We ran WC on PbTa5C3Ge3 [P3m1] and found that its mean density of states in a window of roughly ±0.4 eV centred on E$_{F}$ is 0.593 states/eV per atom. We ran GAM on Sc2STe2 [R-3m] and found that its mean density of states in a window of roughly ±0.2 eV centred on E$_{F}$ is 0.085 states/eV per atom. When Ta3Pd2 [I4/mmm] is calculated with DFT-HSE06, the computed E$_{gap}$ is 0.00 eV. When Ti$_{2}$V$_{2}$Si$_{4}$As$_{3}$P [I4mm] is calculated with DFT-PBEsol, the V/N is 14.4 Å^3/atom. We ran DFT-HSE06 on IrSb2 [Fm-3m] (remark: doubtful: it includes the strain energy of another functional's geometry) and found that its heat of formation is -0.26 eV/atom. We ran AM05 on Na$_{2}$AlH$_{5}$ [P4/mmm] (under biaxial strain of +1.2% in the (110) plane) and found that its hole conductivity effective mass (directional harmonic mean) is 0.930 m_0, its E$_{strained}$ − E$_{unstrained}$ is 0.557 meV/atom and its direction-averaged in-plane stress σ$_{ip}$ (positive for tension) is 0.588 GPa. When HfCr2TiN2 [Pm] (+2.25% shear strain between [100] and [010]) is calculated with DFT-PBEsol, the total magnetic moment per atom is 0.16 μ_B/atom. When MnFe$_{3}$ [Pmma] (+3% axial strain in the [100] direction) is calculated with MEAM (force field), the E$_{strained}$ − E$_{unstrained}$ is 6.634 meV/atom and the uniaxial stress (tension positive) is 5.954 GPa.